Simulation summary

At the r2SCAN with semicore states level, an In atom (bonded to 5 O at 2.04 to 2.27 Å) in amorphous InGaZnO4 (cooled at 270 K/ps) (defect-free, quenched sample 8) (remark: such values missed their lab check, which had only other elements; a learned potential made the glass) shows an indium-115 quadrupolar coupling C_Q of -299 MHz.
According to r2SCAN with semicore states, an In atom (bonded to 5 O at 2.07 to 2.28 Å) in amorphous In-Ga-Zn-O (In:Ga:Zn = 3:1:2) (defect-free, melt-quenched sample 7) (remark: such values missed their lab check, which had only other elements; a learned potential made the glass) has an indium-115 quadrupolar coupling C_Q of -233 MHz.
According to LAK on r2SCAN geometries, an In atom (bonded to 5 O at 2.03 to 2.31 Å) in amorphous In-Ga oxide (In:Ga = 3:1) (defect-free, quenched sample 4) (remark: such values missed their lab check, which had only other elements; a learned potential made the glass) has an indium-115 quadrupolar coupling C_Q of 269 MHz.
At the LAK on r2SCAN geometries level, an In atom (bonded to 5 O; 2.75 Å from the defect) at an O vacancy holding two H (charge +2; as one H on metal and a hydroxyl; the missing O was bonded to 3 In; nearest metals In at 1.8 Å, In at 2.3 Å, In at 2.3 Å, In at 3.2 Å and In at 3.6 Å) in amorphous In-Ga-Zn-O (In:Ga:Zn = 10:1:1) (remark: such values missed their lab check, which had only other elements; a learned potential made the glass) shows an indium-115 quadrupolar coupling C_Q of 109 MHz.
According to r2SCAN with semicore states, an In atom (bonded to 6 O at 2.10 to 2.36 Å) in amorphous In-Ga-Zn-O (In:Ga:Zn = 4:2:3) (defect-free, melt-quenched sample 4) (remark: such values missed their lab check, which had only other elements; a learned potential made the glass) has an indium-115 quadrupolar coupling C_Q of 235 MHz.
At the r2SCAN with semicore states level, an In atom (bonded to 5 O at 2.04 to 2.20 Å) in amorphous In-Ga-Zn-O (In:Ga:Zn = 5:1:6) (defect-free, melt-quenched sample 4) (remark: such values missed their lab check, which had only other elements; a learned potential made the glass) shows an indium-115 quadrupolar coupling C_Q of 162 MHz.
According to LAK on r2SCAN geometries, an In atom (bonded to 5 O at 2.06 to 2.21 Å) in amorphous form of In₂O₃ (defect-free, melt-quenched sample 3) (remark: such values missed their lab check, which had only other elements; a learned potential made the glass) has an indium-115 quadrupolar coupling C_Q of -226 MHz.